Simulation summary

PBE predicts that CsAuAgCl3 (No. 40) (+3.6% biaxial strain in the (001) plane, other dimensions held) has a hole mass (harmonic mean over directions) of 3.895 m_e, an energy relative to the unstrained cell of 2.819 meV/atom and a mean in-plane stress, positive in tension of 0.321 GPa.

PBE gives KLaSn2O6 (No. 123) (+1.5% biaxial strain in the (001) plane) (remark: doubtful) a hole mass (harmonic mean over directions) of 1.924 m_e.

PBE predicts that AlTaO4 (aluminum tantalate) (No. 12) (-0.5% uniaxial strain along [010]) has a hole mass (harmonic mean over directions) of 2.857 m_e, an energy relative to the unstrained cell of 0.305 meV/atom and a uniaxial stress, positive in tension of -1.403 GPa.

LDA gives GeTi3O8 (R3m) (remark: doubtful) a hole mass (harmonic mean over directions) of 1.550 m_e.

PBE gives In2GaAlS6 (No. 8) a hole mass (harmonic mean over directions) of 1.062 m_e.

PBE+D3(BJ) predicts that demicheleite-(Cl) (bismuth sulfochloride) (-4.5% uniaxial strain along [010]) has a hole mass (harmonic mean over directions) of 0.719 m_e, an energy relative to the unstrained cell of 9.667 meV/atom and a uniaxial stress, positive in tension of -2.689 GPa.

r2SCAN predicts that 4H-zinc sulfide has a hole mass (harmonic mean over directions) of 0.443 m_e. In the lab, ZnS (phase not stated) shows a hole mass of 0.58 m_e.

PBEsol gives Mg3ZnO4 (C2/m) (+6.75% shear strain between [100] and [010]) (remark: doubtful) a hole mass (harmonic mean over directions) of 1.242 m_e.

GLLB-SC gives TiGeSiO6 (No. 3) (-3% uniaxial strain along [010], other dimensions held) (remark: doubtful) a hole mass (harmonic mean over directions) of 3.679 m_e.

PBE gives Cs3AuSe (No. 194) a hole mass (harmonic mean over directions) of 2.898 m_e.

WC gives a sheet of AuCl (+0.5% biaxial strain in its plane) a hole mass (harmonic mean over directions) of 0.543 m_e.

WC predicts that ordered Sn0.5Ge0.1Si0.4 (No. 44) has a hole mass (harmonic mean over directions) of 0.076 m_e.

PBEsol gives Li2VNbO6 (R3) (on the lattice of Li2TaNbO6) a hole mass (harmonic mean over directions) of 2.394 m_e.

r2SCAN gives Cd2ZnSe3 (No. 119) (+1% biaxial strain in the (001) plane) a hole mass (harmonic mean over directions) of 0.254 m_e, an energy relative to the unstrained cell of 0.774 meV/atom and a mean in-plane stress, positive in tension of 0.527 GPa.

PBEsol gives elpasolite-type Cs2AgInF6 (+1.5% uniaxial strain along [001]) (remark: doubtful) a hole mass (harmonic mean over directions) of 1.821 m_e.

PBE predicts that Zr6TiGeO16 (No. 5) (-2.4% biaxial strain in the (001) plane) has a hole mass (harmonic mean over directions) of 1.962 m_e, an energy relative to the unstrained cell of 8.659 meV/atom and a mean in-plane stress, positive in tension of -5.242 GPa.

PBE predicts that cesium silver indium chloride double perovskite (No. 225) (remark: doubtful) has a hole mass (harmonic mean over directions) of 0.715 m_e.

rev-vdW-DF2 predicts that MgGeO2 (No. 62) has a hole mass (harmonic mean over directions) of 0.955 m_e.

PBEsol predicts that ordered Ge0.5Si2.5N4 (No. 6) (-1% uniaxial strain along [010]) has a hole mass (harmonic mean over directions) of 1.117 m_e, an energy relative to the unstrained cell of 1.654 meV/atom and a uniaxial stress, positive in tension of -4.805 GPa.

SCAN gives B5P3As2 (R3m) a hole mass (harmonic mean over directions) of 0.277 m_e.

r2SCAN gives Ba2ZrTiO6 (No. 123) (-2% uniaxial strain along [001]) (remark: doubtful) a hole mass (harmonic mean over directions) of 1.327 m_e.

PBEsol gives hexagonal lithium peroxide (No. 194) (+0.5% uniaxial strain along [11-20]) (remark: doubtful) a hole mass (harmonic mean over directions) of 2.680 m_e.

PBE+D3(BJ) predicts that PbSiS4 (No. 82) has a hole mass (harmonic mean over directions) of 0.637 m_e.

PBEsol predicts that Sc2InGaO6 (No. 146) (remark: doubtful) has a hole mass (harmonic mean over directions) of 1.953 m_e.

PBE gives high quartz (silica) (remark: doubtful) a hole mass (harmonic mean over directions) of 3.026 m_e.

r2SCAN predicts that ordered Si0.5Ge2.5N4 (No. 6) (-0.8% biaxial strain in the (001) plane) (remark: doubtful) has a hole mass (harmonic mean over directions) of 4.920 m_e.

r2SCAN gives YSc2AlN4 (No. 119) a hole mass (harmonic mean over directions) of 0.371 m_e.

PBE+D3(BJ) predicts that GaB4P5 (No. 8) (remark: doubtful) has a hole mass (harmonic mean over directions) of 0.349 m_e.

rev-vdW-DF2 gives ordered AlTe0.5Se0.5 (No. 186) a hole mass (harmonic mean over directions) of 0.335 m_e, a shear modulus (Hill average) of 15.97 GPa, a Young's modulus (Hill average) of 39.98 GPa, an elastic constant C11 of 77.76 GPa and an elastic constant C12 of 20.66 GPa.

PBE gives Pb2TiSnO6 (No. 107) (+1% biaxial strain in the (001) plane) a hole mass (harmonic mean over directions) of 0.738 m_e, an energy relative to the unstrained cell of 1.411 meV/atom and a mean in-plane stress, positive in tension of 1.473 GPa.

rev-vdW-DF2 predicts that RuO4 (ruthenium tetroxide) (No. 15) (-0.8% uniaxial strain along [001]) (remark: doubtful) has a hole mass (harmonic mean over directions) of 2.773 m_e.

PBEsol gives Lu2LaAlO6 (No. 87) (remark: doubtful) a hole mass (harmonic mean over directions) of 1.509 m_e.